Calculated properties

Within r2SCAN+U+rVV10, Cs2Ti2O5(0 0 1) surface [No. 12] is found to have a VBM depth below vacuum of 4.73 eV.

The (10-11) surface of Pb2PoO6 [P-31m] was studied in DFT-r2SCAN, where its VBM depth below vacuum equals 6.72 eV.

Within DFT-r2SCAN, MgS(0 0 1) surface [No. 83] is found to have a VBM depth below vacuum of 5.78 eV.

Within r2SCAN+rVV10, K2Cd3Te4(1 0 0) surface [No. 62] is found to have a VBM depth below vacuum of 3.87 eV.